DFT results

Calculations on niobium monosulfide in Cmcm with PBEsol yield a phonon-limited resistivity at 300 K of 34.2 μΩ cm.